Simulation summary

Q: What does PBEsol give for Al2O3: α-Al2O3 with 1 C and 2 Ga added, and 1 Al and 1 O removed, in charge state −1, structure fc3af6?
A: The E − E_start is -1.58 eV.

Task: estimate the PBEsol result for Si: silicon with 1 B and 2 Sb added, and 2 Si removed, structure ad8c64.
Answer: E − E_start 0.40 eV

Q: What does PBEsol give for HfO2: monoclinic HfO2 with 2 N and 1 Si added, and 1 Hf and 1 O removed, structure 00e886?
A: The E − E_start is 0.07 eV.

Task: estimate the PBEsol result for SiC: 4H-SiC with 1 C and 1 N added, and 2 Si removed, structure de03c8.
Answer: E − E_start -7.07 eV